First-principles data

- Cl substituting for Co at the coincidence interface of Si-terminated CoSi2(111) with N-terminated WC-type TaN(0001), one solute atom per 0.86 nm², matched at 7:12 surface cells, rotated by 10.9°, TaN strained by -2.2% and -2.2%: DFT-PBEsol (remark: not checked against measurements; an idealized interface, with no sites tried inside the TaN; a lower structure may exist; the clean interface may be only metastable) segregation energy from a substitutional site in bulk CoSi2 (negative if bound) (most stable site) -1.43 eV
- Cu substituting for Co at the coincidence interface of Si-terminated CoSi2(111) with N-terminated wurtzite AlN(000-1), substituting on the most open Co site, one solute atom per 1.10 nm², matched at 9:13 surface cells, rotated by 13.9°, AlN strained by 0.7% and 0.7%: DFT-r2SCAN (remark: not checked against measurements; an idealized interface, with no sites tried inside the AlN) segregation energy from a substitutional site in bulk CoSi2 (negative if bound) -0.09 eV
- Cu substituting for Co at the Σ3 (112)[1-10] symmetric tilt boundary in fluorite CoSi2, substituting for Co 2.0 Å from the boundary plane, one solute atom per 1.04 nm²: DFT-r2SCAN (remark: not checked against measurements) segregation energy from a substitutional site in bulk CoSi2 (negative if bound) 0.34 eV
- Si-site Cl at the coincidence heterointerface of CoSi2(111) (Si termination) with Ru(0001), substituting on the most open Si site, one solute atom per 0.86 nm², matched at 7:13 surface cells, rotated by 5.2°, Ru strained by 2% and 2%: DFT-r2SCAN (remark: not checked against measurements; an idealized interface, with no sites tried inside the Ru) segregation energy from a substitutional site in bulk CoSi2 (negative if bound) -0.27 eV
- Ru occupying an interfacial Si site in the coincidence-matched Si-terminated CoSi2(111)/β-Si3N4(0001) heterostructure, substituting for Si 0.7 Å from the interface plane, one solute atom per 0.49 nm², matched at 4:1 surface cells, rotated by 0°, Si3N4 strained by -1.2% and -1.2%: DFT-r2SCAN (remark: not checked against measurements; an idealized interface, with no sites tried inside the Si3N4; depends on the coverage, as the cell is narrow) segregation energy from a substitutional site in bulk CoSi2 (negative if bound) 0.68 eV